Simulation summary

the reaction CCF2* → CF2* + C* on Rh(100) by RPBE//rev-vdW-DF2 (remark: not checked against measurements) → reaction energy at infinite separation of the adsorbed species -0.51 eV
Ta2AlC in No. 194, Bi diffusing by the vacancy mechanism, replacing aluminum, with an aluminum-site vacancy as its partner by optB86b-vdW on r²SCAN geometries (remark: not checked against measurements; may not be converged with the cell's size) → binding energy of the solute–vacancy pair (positive values mean binding) 0.52 eV
the reaction Ta(CH3)3Cl2* → Ta(CH3)2Cl2* + CH3* on Al-terminated Al3Ta(110) precovered with 17.9 Ta per nm², 1.4 nm² cell by harmonic transition-state theory on rev-vdW-DF2 (remark: this method missed its lab check on clean surfaces' barriers; may be too fast, as any rise to the separated fragments isn't counted; DFT didn't follow the whole path; further bonds break past the saddle) → base-10 logarithm of the reactive sticking coefficient at 300 °C 0.0
ordered Hf0.5Zr0.5O2 in No. 7, Rh incorporated on the Hf sublattice, spin magnetic moments of 1 and 0 μB in charge states 0 and -1, respectively by HISS (remark: such values missed their lab check) → vertical photoluminescence energy for electron capture at charge 0 3.24 eV, vertical photoionization energy for electron emission from charge state -1 5.18 eV
interfacial Ta in the Ir(111)/Al2O3(0001) coincidence interface (alpha polymorph of Al2O3, Al-terminated), one solute atom per 0.77 nm², with Al2O3 strained -1.1% and -1.1% to fit a 3:1 surface-cell match at 30° rotation by RPBE (remark: not checked against measurements; an idealized interface, with no sites tried inside the Al2O3; the cell's two interfaces act on each other across the thin layer) → E_seg at the most favorable segregation site, relative to a substitutional site in bulk Ir (negative if bound) -0.46 eV
Mg/Zr co-substituted AlN in the layered hexagonal phase, kept flat, with cation-site fractions of 8.33% and 8.33%, respectively, in-plane lattice fixed to that of wurtzite (0001) at +3% biaxial strain, one Al40Mg4Zr4N48 special quasirandom structure by HSE06 on r²SCAN+rVV10 geometries (remark: not checked against measurements) → VBM relative to the wurtzite film's VBM (anion-aligned) 0.79 eV, ΔE_c (conduction-band edge minus that of the wurtzite film, anion-referenced) 0.04 eV
monoclinic HfO2, Y incorporated on the Hf sublattice adjacent to N incorporated on the O sublattice, charge +3, spin 1/2, on the O site with 3 Hf at a mean 2.08 Å, about C1 symmetry, nucleus: Hf with 7 O at 2.02 to 2.26 Å and 1 N at 2.58 Å, 2.58 Å from the atom with the most spin by DFT-HSE06 (remark: the isotropic part lacks core polarization) → Hf-177 isotropic HFCC 15.9 MHz, axial part (A∥ − A_iso)/2 of the ¹⁷⁷Hf hyperfine tensor 1.10 MHz
amorphous Ga-Zn oxide (Ga:Zn = 5:1), O atom (bonded to 2 Ga and 1 Zn; 3.34 Å from the defect) at interstitial H (charge -1; as a hydroxyl; nearest metals Ga at 2.4 Å, Ga at 2.6 Å, Zn at 2.6 Å, Ga at 2.7 Å and Zn at 2.9 Å) by LAK on r²SCAN geometries (remark: such values missed their lab check; a learned potential made the glass; metals trap two of the electrons; includes a lasting rearrangement of the glass) → electric quadrupole coupling constant C_Q of the O-17 nucleus 5.23 MHz
bare (110) face of InP, C atom (in C2H6Al; bonded to 3 H and Al; C-Al 1.98 Å) of the adsorbed product of the step AlMe3 → AlMe2* + Me*, adsorbate coverage of 0.68 per nm² by r²SCAN on r²SCAN+rVV10 geometries (remark: the product may have lower forms) → Bader charge on C in the ground state -0.64 e, q_Bader(C) with the core hole (hole charge included) -1.39 e, core-hole-induced increase in the adsorbate's Bader electron count (overestimates CT) 0.21
bare NiO(100), etch step PF3(g) → F (on 1 Ni) + PF2 (on 1 O), which forms POF2, where the POF2 is held as an anion (PF3 breaking its P-F bond), 1.38 nm² cell by transition-state theory on rev-vdW-DF2//r²SCAN+rVV10 (remark: not checked against measurements; no Hubbard U; this method's largest rise lies between other states) → log10 k (k in s⁻¹) at 25 °C, starting from an intermediate 1.3, log10 k (k in s⁻¹) at 250 °C, starting from an intermediate 6.6, log10 k (k in s⁻¹) at 600 °C, starting from an intermediate 9.4
polar orthorhombic (Pca21) HfO2 with Ba on 6.25% of the cation sites and Ta on 12.5% of the cation sites, stress-free, one quasi-random Hf26Ta4Ba2O64 cell, single domain, axis 1 the long one and 3 along the polarization as counted from fluorite by DFT-PBEsol (remark: not checked against measurements) → piezoelectric constant e33 -1.43 C/m2, piezoelectric constant e31 -2.13 C/m2, piezoelectric constant e32 -1.95 C/m2, piezoelectric constant e15 -0.33 C/m2, piezoelectric constant e24 0.55 C/m2
4H-SiC, Ir incorporated on the Si sublattice, 4H polytype, charge 0, spin 1/2, on the hexagonal site of Si, about Cs symmetry, nucleus: C with 4 Si at 1.87 to 1.88 Å, 4.79 Å from the atom with the most spin by r²SCAN on HSE06 geometries (remark: in a test radical the isotropic part was over 25% off the all-electron value) → ¹³C Fermi contact term a 11.7 MHz, ¹³C anisotropic hyperfine parameter b (A∥ = a + 2b) 1.30 MHz
Ge(111), with one H on each top Ge atom, etch step F2(g) → F (on a further Ge) + F (on the site's own Ge), with the surface's Ge-Ge and Ge-Ge (the named bond) parted, and Ge-H formed (the first reaction of F2 near the Ge-Ge back bond of (*Ge)3GeH), 1.25 nm² cell by r²SCAN+rVV10 (remark: its k-points omit Γ, so the gap may be too wide) → energy of the highest occupied state of the initial slab, referenced to vacuum -4.69 eV, lowest unoccupied level of the slab relative to the vacuum level before reaction -3.21 eV
β-Ga2O3 (C2/m) with Se on 5.56% of the O sites (3.2×10²¹ cm⁻³), periodic array of neutral dopants, site beside 3 Ga (1 of them tetrahedral), at the undoped r2SCAN lattice, no spin-orbit coupling by TASK on r²SCAN geometries (remark: not checked against measurements) → conduction-band shift ΔE_c relative to the undoped crystal, aligned at the host cores 0.247 eV, spectral weight retained by the conduction band edge 92 %, Se share of the CB edge 2.7 %
Si–C bond cleavage by H3PO4 in the low-k organosilicate cluster model Si(OSiH3)(OH)2-CH3 in aqueous solution, 3 extra explicit water molecules, etchant 1 M, non-lowest alternative pathway, dissociative route by LC-ωPBE-D3(BJ)/SMD//B3LYP-D4 (remark: this method missed its lab check; rough, as a constrained structure stands in for a saddle) → free energy of activation ΔG_act (25 °C, max. rise from reactants or any prior minimum) 182.1 kJ/mol
BaTiO3 (perovskite, 8 f.u.) with Er-for-Ti substitution (×2) and O vacancy (×1), most favorable arrangement found, P1 symmetry, no external stress by HSE06 on r²SCAN+rVV10 geometries (remark: not checked against measurements; 4f levels left out) → computed band-gap energy 4.2 eV
GaAs in No. 216, Ni substituting for Ga at the Ga core of an intrinsic (vacancy-type) Frank partial, b = 1/3⟨111⟩, line direction ⟨110⟩, stacking fault on (111), lowest-energy core structure found, one defect per 16.0 Å of dislocation line by HSE06 on r²SCAN geometries (remark: the same calculation in r2SCAN missed its lab check in Si) → defect–dislocation binding energy at E_F = E_V + 0.1 eV, positive for attraction 1.14 eV, defect–dislocation binding energy at E_F = E_V + 1.22 eV, positive for attraction 1.01 eV
CH3CH2I* dissociation into C2H5* + I* on the Ru(0001) surface at an acac coverage of 2.5 nm⁻², 1.59 nm² cell, acac: acetylacetonate by r²SCAN+rVV10//rev-vdW-DF2 (remark: the same calculation in rev-vdW-DF2 missed its lab check on clean surfaces' barriers; the clean surface's cell may differ in width) → E_TS(covered) − E_TS(clean), both relative to the gas phase 0.03 eV
Nb3 cluster on Mo(110), lowest-energy geometry found, no chemical reaction with the support by DFT-PBEsol (remark: the same calculation in r2SCAN+rVV10 missed its lab check; the program warned about an electronic state) → average energy per atom needed to remove all atoms of the cluster from the surface to vacuum as free atoms 7.30 eV
reaction of WCl5I with HI to form WCl4I2 and HCl in the gas phase by ωB97M-V//ωB97X-D3(BJ) → Eckart tunneling correction factor for the highest transition state at 100 °C 1.4, Eckart tunneling correction factor for the highest transition state at 200 °C 1.2, Eckart tunneling correction factor for the highest transition state at 300 °C 1.1, Eckart tunneling correction factor for the highest transition state at 400 °C 1.1
amorphous InGaZnO4 of low density (4.75 g/cm³), O atom (neighbours Zn at 1.92 Å (which has 4 O), In at 2.04 Å (4 O), In at 2.11 Å (5 O); 3.0 Å from the defect) at an O vacancy (charge 0; the missing O was bonded to 2 In and 1 Ga; nearest metals Ga at 1.6 Å, In at 1.8 Å, In at 2.4 Å, Ga at 3.4 Å and In at 3.6 Å) by r²SCAN with half a core hole (remark: such values missed their lab check; a learned potential made the glass) → O K-edge onset energy relative to that of the same atom in the defect-free cell -0.39 eV, defect-induced shift of the same atom's O K-edge absorption centroid -0.09 eV
PtAl2 in Fm-3m, Be migration by the vacancy mechanism, on Al's site, paired with a vacancy of Al by optB86b-vdW on r²SCAN geometries (remark: the same calculation in r2SCAN missed its lab check) → activation energy of diffusion at a fixed vacancy concentration 0.92 eV
Si on C's site near the interface of nitrided SiO2 on 4H-SiC(11-20), 6.8 Å into the 4H-SiC from interface 2, at a site bonded to 4 Si by DFT-HSE06 (remark: one site in one model; this method missed its lab check) → effective correlation energy U for defect charge q = +1 0.43 eV
VN in No. 187, Ga interstitial by optB86b-vdW on r²SCAN geometries (remark: not checked against measurements) → Ga defect formation energy (reference: elemental bulk Ga) 10.63 eV
gas-phase reaction SiH3N(CH3)2 + CH3SH → SiH2(N(CH3)2)(SCH3) + H2 by ωB97X-D3(BJ) → reaction entropy ΔS_r (298 K, 1 bar) -44.2 J/(mol K), zero-point energy correction to the reaction enthalpy -10.6 kJ/mol
O interstitial near the amorphous HfO2/amorphous In2O3 interface, in In2O3 (amorphous), d = 1.0 Å from interface 1, bonded neighbours 1 Hf + 2 In and 2 Hf + 2 In in charge states +2 and -2, respectively by HISS (remark: one site in one model; a metastable level in HSE06; the defect moves or rebonds away from this site; not converged with the cell's size; its depth differs with its charge; the same calculation in HSE06 missed its lab check) → ε(-1/-2) − E_VBM, a-In2O3 1.68 eV
CuInP2S6-type monolayer of CuBiP2Se6, paraelectric phase, fully relaxed by DFT (LDA) (remark: not checked against measurements) → energy measured from the polar state 48.52 meV per 10-atom cell
otherwise H-terminated Si(111), band of the symmetric Si-H stretch of SiH2 bonded to two Si (one mode per cell) at the reacting site after the step Si2H6(g) → Si2H5* + H* (at two neighbouring top atoms (bare Si and bare Si)), supercell cross-section 1.2 nm² by rev-vdW-DF2 (remark: the product may have lower forms) → mean length of the bonds involved in the stretch 1.502 Å
Ir(111)-(2×2) with 0.25 ML of O in fcc sites, Cl atom (bonded to Si, and to Ir of the surface) of intact adsorbed SiH3Cl, adsorbate coverage of 0.98 per nm² by r²SCAN on r²SCAN+rVV10 geometries (remark: at best metastable, as a reacted form is lower) → Bader charge on Cl in the ground state -0.66 e, q_Bader(Cl) with the core hole (hole charge included) -0.07 e, core-hole-induced increase in the adsorbate's Bader electron count (overestimates CT) 0.38
fragmentation Ta(CH3)3(NH3)Cl2(a) → Ta(CH3)3Cl2(a) + NH3(a) on (10-11)-oriented ε-TaN with nitrogen termination by r²SCAN+rVV10//rev-vdW-DF2 (remark: the same calculation in rev-vdW-DF2 missed its lab check) → intrinsic activation energy of the surface step, from the adsorbed reactant 0.60 eV
pre-reaction complex of the gas-phase ligand exchange WOF4 + SiH(CH3)3 → WH(O)F3 + SiF(CH3)3, singlet spin state by ωB97X-D3(BJ) → d(W–F) for the bond broken by the reaction 1.87 Å, Mayer bond order of the reaction's scissile W–F bond 0.96, d(Si–H) for the bond broken by the reaction 1.51 Å, Mayer bond order of the reaction's scissile Si–H bond 0.72, W–H separation for the bond created by the reaction 2.17 Å, Mayer bond order (MBO) of the W–H bond created during the reaction 0.19
zinc-blende Si0.5Ge0.5, Ir incorporated on the Si sublattice, an ordered alloy, charge 0, spin 1/2, about C3v symmetry, nucleus: Si with 4 Ge at 2.40 Å, 7.93 Å from the atom with the most spin, mean of 3 alike by r²SCAN on HSE06 geometries → ∫(ρ↑ − ρ↓) dV over the atom's Voronoi cell 0.009 electrons